Calculated properties

Q: What does DFT-PBEsol give for the (100) face of AsGdOZn (P4/nmm) (5.9 Å thick layer)?
A: The largest spin moment on one atom is 6.831 μB.

Q: What does DFT (r2SCAN) give for Ba3MnO9Sn2 (P-3m1)?
A: The largest spin moment on one atom is 2.790 μB.

Q: What does DFT (r2SCAN) give for the (001) face of Bi2NaO6Ru (P21/c) (8.0 Å thick layer) (remark: not the ground state)?
A: The largest spin moment on one atom is 1.579 μB.

In experiments on KMnCl3 (β, Pnma), the ordered moment is 3.78 μB (for Mn, spiral magnetic structure).
Q: What does DFT (r2SCAN) give for KMnCl3 (potassium manganese trichloride) (I4/mcm)?
A: The largest spin moment on one atom is 4.506 μB.

Q: What does hybrid DFT (HSE06) give for the (10-10) face of BaCoO2 (P3121) (6.6 Å thick layer)?
A: The largest spin moment on one atom is 2.551 μB.

Task: estimate the MS-B86bl result for Ba2CuGe2O7 (P-421m).
Answer: largest spin moment on one atom 0.686 μB

Task: estimate the DFT (r2SCAN) result for the (110) face of NdN (neodymium(III) nitride) (Fm-3m) (3.5 Å thick layer).
Answer: largest spin moment on one atom 2.694 μB

Q: What does WC give for F4LiMn (P21/c)?
A: The largest spin moment on one atom is 3.608 μB.